DFT results

SnNi2Y2 (#71) by r2SCAN => resistivity at 300 K 38.8 μΩ cm
Zn4Pd3Ir (#123) by PBEsol => resistivity at 300 K 6.5 μΩ cm
Al4Ga2CuLa (#123), fixed LaAuGa2Al4 cell by r2SCAN => resistivity at 300 K 24.6 μΩ cm
LaNiCuSi (P-6m2), on the lattice of SrNiCuSi by r2SCAN => resistivity at 300 K 56.1 μΩ cm
Ni2PtMo (#25) by r2SCAN (remark: doubtful) => resistivity at 300 K 33.4 μΩ cm
Al4CuPdSc2 (#38), fixed Y2PdCuAl4 cell by r2SCAN => resistivity at 300 K 30.1 μΩ cm
Ti6AgTe2 (P-62m) by r2SCAN => resistivity at 300 K 67.5 μΩ cm
Al3Pd5 (#65) by r2SCAN => resistivity at 300 K 12.1 μΩ cm
Rh4ScMg (#216), fixed MgLaRh4 cell by PBEsol => resistivity at 300 K 48.7 μΩ cm
Co3LuB2 (#191) by r2SCAN => resistivity at 300 K 16.1 μΩ cm
InNi2La (#166) by PBEsol => resistivity at 300 K 25.4 μΩ cm
ZrPt5Sb (P4/mmm) by PBEsol => resistivity at 300 K 43.0 μΩ cm